| formula | symmetry | functional | mean Bader charge (Hg) [e] | mean Bader charge (C) [e] | mean Bader charge (O) [e] | mean Bader charge (N) [e] | mean Bader charge (H) [e] | mean Bader charge (Cl) [e] |
|---|---|---|---|---|---|---|---|---|
| C16H12Cl2HgN4O2 | P-1 | r2SCAN+rVV10 | 0.92 | 0.37 | -1.24 | -1.32 | 0.16 | -0.49 |